At the DFT-r2SCAN level, LaMgCuP2 (space group No. 156) shows a distance to the next valence band of 0.00 eV.
At the r²SCAN+rVV10 level, rocksalt BaTe (space group No. 225) shows an electrons per atom (filled shells, Ba 5p) of 6.0, a band centre from the valence band top (filled shells, Ba 5p) of -12.53 eV, an electrons per atom (filled shells, Te 5s) of 1.9, a band centre from the valence band top (filled shells, Te 5s) of -9.29 eV, an electrons per atom (filled shells, Te 5p) of 5.4 and a band centre from the valence band top (filled shells, Te 5p) of -0.96 eV.
At the DFT-r2SCAN level, Ni2AgSi4 (space group R-3m) shows an absorption of a small sphere in water (400 to 700 nm) of 13 μm²/μm³ and an absorption of a small sphere in water (700 to 1350 nm) of 7.0 μm²/μm³.
At the DFT-r2SCAN level, BaAgAl (space group P21/c) shows a wavelength (dip in reflectance) of 440 nm and a reflectance (dip in reflectance) of 44 %.
According to DFT-r2SCAN, NaAu(IO3)4 (space group No. 1) has an elastic constant (C45) of 1.5 GPa, an elastic constant (C46) of 1.8 GPa and an elastic constant (C56) of -1.1 GPa.
At the DFT-r2SCAN level, LiLaF4 (space group No. 88) shows a nearest neighbours (Li–F) of 1.89 Å and a nearest neighbours (La–F) of 2.40 Å.
At the r²SCAN+rVV10 level, La2AgBi4 (space group P-4m2) shows a wavelength (dip in reflectance) of 660 nm and a reflectance (dip in reflectance) of 41 %.
At the r²SCAN+rVV10 level, PuBr2F (space group P63/mmc) shows an electron mass (in the ab plane) of 15 m_e.